Calculated properties

According to WC, N incorporated on the O sublattice (N<sub>O</sub>) (site 1 of 2) in PbBi<sub>2</sub>CdO<sub>6</sub> in R3 (sublattice concentration 1/24) (remark: doubtful: it includes the strain energy of another functional's geometry) has a ΔE<sub>sub</sub> of 4.90 eV.